First-principles data

Within PW91, a nanosheet of platinic oxide (biaxial in-plane strain ε = -1.6%) is found to have a lowest optical-branch frequency at the BZ center (negative for an imaginary mode) of 489.0 1/cm.
monoclinic In₃AlN₄ (Cm) ((001) in-plane biaxial strain of -0.75%) was studied in GFN1-xTB (tight binding), where its energy relative to the unstrained structure equals 0.648 meV per atom and its avg. in-plane stress (+ = tension) equals -0.890 GPa.
trigonal Sn₄PtTe₁₀ (P-3m1) was studied in r2SCAN meta-GGA, where its average DOS within approximately ±0.4 eV of the Fermi level equals 0.484 states/eV per atom.
LaYTa2O8 (P2) was studied in DFT (PBEsol), where its calculated electronic band gap equals 3.90 eV.
Within r2SCAN meta-GGA, trigonal TaW₂MoSe₈ (P3m1) is found to have an average DOS within approximately ±0.4 eV of the Fermi level of 0.187 states/eV per atom.
Within r2SCAN meta-GGA, CsFeGe3O8 (C2) is found to have a largest local spin magnetic moment μ_spin of 4.050 Bohr magnetons.
rhombohedral magnesium germanium nitride (R3m) was studied in DFT (PBE), where its elastic stiffness constant C44 equals 53.45 GPa, its ν (Hill average) equals 0.273, its longitudinal wave speed cL in a polycrystal equals 7.240 km s⁻¹, its shear sound speed (polycrystalline) equals 4.046 km s⁻¹ and its θD^el equals 580.8 K.
rhombohedral Al₅P₃As₂ (R3m) was studied in DFT (PBE), where its crystal density equals 2.864 g/cm^3, its mean nearest-neighbour distance equals 2.406 Å, its lattice constant a equals 3.956 Å, its unit-cell parameter c equals 48.46 Å and its mean bond length between the Al site and its 4 nearest neighbours equals 2.423 Å.
SiGe (Imm2) (-1.5% biaxial strain in the (100) plane) was studied in DFT (PBEsol), where its lattice constant a equals 3.970 Å, its b equals 11.60 Å, its unit-cell parameter c equals 5.465 Å, its crystal density equals 3.987 g/cm^3, its mean nearest-neighbour distance equals 2.356 Å and its shortest Ge–neighbor distance in the first coordination shell equals 2.381 Å.
monoclinic SnGeO₄ (P2₁/c) was studied in DFT (PBE), where its volume per atom equals 11.1 Å^3/atom.
rhombohedral Mg₆WSO₁₂ (R-3) was studied in DFT (PBEsol), where its volume per atom equals 10.1 Å^3/atom.
Within DFT (PBE), rhombohedral VMo₂Mn₆Ni₃ (R-3m) is found to have a largest local spin magnetic moment μ_spin of 1.410 Bohr magnetons.
Within DFT (PBEsol), InScO3 (P3m1) is found to have a VRH shear modulus G of 40.94 GPa, a polycrystalline Young's modulus (Hill) of 112.7 GPa, an elastic stiffness constant C11 of 273.4 GPa, an elastic stiffness constant C12 of 160.9 GPa and an elastic stiffness constant C13 of 100.4 GPa.
monoclinic PtNiGe₂ (P2₁/c) (-2.4% uniaxial deformation along [001]) was studied in CHGNet 0.3.0 (machine-learned potential), where its energy relative to the unstrained structure equals 2.222 meV per atom and its longitudinal stress in uniaxial tension (+) or compression (−) equals -1.748 GPa.
Within GFN1-xTB (tight binding), beta-trisilicon tetranitride (+1.2% uniaxial deformation along [1-100]) is found to have a calculated electronic band gap of 4.77 eV. Measurements on unstrained Si3N4 (amorphous) find a band gap of 5.0 eV (298 K).
Within PET-OMat-S (machine-learned potential), beta-moly disilicide is found to have a lowest optical-branch frequency at the BZ center (negative for an imaginary mode) of 178.9 1/cm.